Task: estimate the B3LYP-D4/C-PCM result for the first transition state in the aqueous cleavage of the Zr-O bond of Zr(OSiH3)2(OH)-OSiH3 (a cluster model of a silicate of Zr) by HF2⁻ (3 further explicit waters, etchant at 1 mol/L, a path on which the metal first binds the new group; at this point: Zr-F forms and Zr-O breaks).
Answer: distance between the central Zr and the leaving O 2.001 angstrom, imaginary frequency magnitude 114 1/cm, internuclear distance of the nascent Zr–F bond 2.670 angstrom and ∠(forming bond, bond to LG) 73 °